First-principles data

1. Rb3AuI2 in Immm: r2SCAN meta-GGA lowest zone-centre optic mode frequency (negative when imaginary) 31.30 cm^-1